{"compound": "orthorhombic Hf2TaMoSi2 (hafnium tantalum molybdenum silicide)", "space_group": "Pmc21, #26", "method": "HISS", "calculated band gap [eV]": 0.00}
{"compound": "orthorhombic K2Pd3Se4 (potassium palladium selenide)", "space_group": "Fmmm, #69", "system": "(110) facet, t_film = 10.9 Å", "method": "HSE06", "calculated band gap [eV]": 0.00}